24R-SiC, Re(Si) center (site 6 of 8), doped with 12.5% rhenium | r²SCAN+D3(BJ) (remark: doubtful: the moment doesn't fit the electron count, so bands are partly filled on this k-mesh) | calculated gap between filled and empty levels 0.000 eV
monoclinic SnGe₈Si₃ (Cm), v(Ge)⁰ center (site 6 of 8), periodic cell with 24 atoms | DFT (r2SCAN) (remark: doubtful: a label or description may not fit the structure that was computed) | calculated gap between filled and empty levels 0.000 eV